Calculated properties

Ca2Rh4GaSn3 (space group C222) by rMS-RPBEl => DOS near E<sub>F</sub> (about ±0.4 eV) 0.478 states/eV per atom
BaGa<sub>5</sub>Zn<sub>2</sub> (space group Immm, No. 71) by PBEsol => DOS near E<sub>F</sub> (about ±0.4 eV) 0.275 states/eV per atom
Zr5Ga3 (space group I4/mcm) by HSE06 => DOS near E<sub>F</sub> (about ±0.4 eV) 0.804 states/eV per atom
BaCu<sub>3</sub>O<sub>4</sub> (space group Cmmm, No. 65), substitutional Na impurity at the Ba site (Na<sub>Ba</sub>), 1 out of 4 by PBEsol => DOS near E<sub>F</sub> (about ±0.4 eV) 0.334 states/eV per atom, spin polarization around the Fermi energy 6.70 %, cell spin magnetic moment 1.538 μ_B, maximum site-projected spin moment 0.231 μ_B
NbS<sub>6</sub>Se<sub>2</sub>W<sub>3</sub> (space group Imm2, No. 44), neutral S vacancy (V<sub>S</sub>) (next to 1 Nb and 2 W), 24-atom supercell by rVV10 => DOS near E<sub>F</sub> (about ±0.4 eV) 0.348 states/eV per atom
TaNb2C2 (space group R-3m), Mo substituting for Nb, 1 in 14 by vdW-DF2 => DOS near E<sub>F</sub> (about ±0.4 eV) 0.434 states/eV per atom
Hf2NiP (space group P-1), As substituting for P, 1 in 8 by BEEF-vdW => DOS near E<sub>F</sub> (about ±0.4 eV) 0.656 states/eV per atom
Cu<sub>2</sub>GaGeLa (space group I4mm, No. 107), substitutional Au impurity at the Ga site (Au<sub>Ga</sub>), 1 out of 5 by SG4 => DOS near E<sub>F</sub> (about ±0.4 eV) 0.418 states/eV per atom
Co<sub>5</sub>Ru (space group P-3m1, No. 164), substitutional Ir impurity at the Co site (Ir<sub>Co</sub>) (site 4 of 5), doped with 10% iridium by LDA => DOS near E<sub>F</sub> (about ±0.4 eV) 1.217 states/eV per atom, spin polarization around the Fermi energy -18.43 %, cell spin magnetic moment 13.33 μ_B, maximum site-projected spin moment 1.609 μ_B
B<sub>2</sub>Ir<sub>3</sub>Lu (space group P6/mmm, No. 191), substitutional Sc impurity at the Lu site (Sc<sub>Lu</sub>), 1 out of 6 by AM05 => DOS near E<sub>F</sub> (about ±0.4 eV) 0.347 states/eV per atom
Hf<sub>3</sub>IrMn<sub>2</sub> (space group P4/mmm, No. 123), substitutional Mo impurity at the Hf site (Mo<sub>Hf</sub>) (next to 6 Hf and 8 Mn), doped with 16.7% molybdenum by r²SCAN+rVV10 => DOS near E<sub>F</sub> (about ±0.4 eV) 0.352 states/eV per atom, cell spin magnetic moment 0.000 μ_B, maximum site-projected spin moment 0.000 μ_B
WCu4 (space group Pm), neutral Cu-on-W antisite (14-fold site), 30-atom cell by HSEsol => DOS near E<sub>F</sub> (about ±0.4 eV) 0.402 states/eV per atom
AlAu<sub>14</sub>Mg (space group P4/mmm, No. 123), substitutional Cu impurity at the Au site (Cu<sub>Au</sub>) (site 4 of 5), 1 out of 28 by LDA => DOS near E<sub>F</sub> (about ±0.4 eV) 0.315 states/eV per atom
BaIrO<sub>6</sub>Sc (space group P312, No. 149), neutral H at an interstitial site (H<sub>i</sub>), 27-atom supercell by HLE17 => DOS near E<sub>F</sub> (about ±0.4 eV) 0.349 states/eV per atom, spin polarization around the Fermi energy 77.32 %, cell spin magnetic moment 7 μ_B, maximum site-projected spin moment 1.198 μ_B
Ca3ZnAl3Sn2 (space group P31m), Sb substituting for Sn, 1 in 12 by PBEsol => DOS near E<sub>F</sub> (about ±0.4 eV) 0.356 states/eV per atom
Nb2MoReSe8 (space group Pmm2), neutral Re-on-Se antisite (site 2 of 4), 24-atom cell by rVV10 => DOS near E<sub>F</sub> (about ±0.4 eV) 0.424 states/eV per atom
cubic Laves phase Co<sub>2</sub>Nb by vdW-DF-C09 => DOS near E<sub>F</sub> (about ±0.4 eV) 1.544 states/eV per atom
Mo<sub>8</sub>Ti (space group I4/mmm, No. 139) by rev-vdW-DF2 => DOS near E<sub>F</sub> (about ±0.4 eV) 0.599 states/eV per atom
Cu<sub>3</sub>NiSi<sub>2</sub>Sr<sub>2</sub> (space group P3m1, No. 156), neutral Si-on-Cu antisite (Si<sub>Cu</sub>) (site 1 of 3), 32-atom supercell by r²SCAN+rVV10 => DOS near E<sub>F</sub> (about ±0.4 eV) 0.386 states/eV per atom
Au<sub>3</sub>Ga<sub>4</sub>PdY<sub>2</sub> (space group P-4m2, No. 115), neutral Au vacancy (V<sub>Au</sub>) (5-fold site), 30-atom supercell by r²SCAN => DOS near E<sub>F</sub> (about ±0.4 eV) 0.463 states/eV per atom
ScAu5 (space group P-62m), Cd substituting for Au (next to 10 Au and 2 Sc), 1 in 30 by MS-B86bl => DOS near E<sub>F</sub> (about ±0.4 eV) 0.483 states/eV per atom
Ag<sub>2</sub>FePd<sub>9</sub> (space group P4/mmm, No. 123), substitutional Au impurity at the Ag site (Au<sub>Ag</sub>), 1 out of 4 by PBEsol => DOS near E<sub>F</sub> (about ±0.4 eV) 0.978 states/eV per atom, spin polarization around the Fermi energy -18.90 %, cell spin magnetic moment 9.707 μ_B, maximum site-projected spin moment 3.333 μ_B
CuSb<sub>5</sub>Ti<sub>10</sub> (space group C2, No. 5), neutral Ti vacancy (V<sub>Ti</sub>) (6-fold site), 32-atom supercell by PBEsol => DOS near E<sub>F</sub> (about ±0.4 eV) 1.052 states/eV per atom
CoMoTiV (space group P4mm, No. 99), substitutional Au impurity at the Co site (Au<sub>Co</sub>), 1 out of 8 by HSE06 => DOS near E<sub>F</sub> (about ±0.4 eV) 0.509 states/eV per atom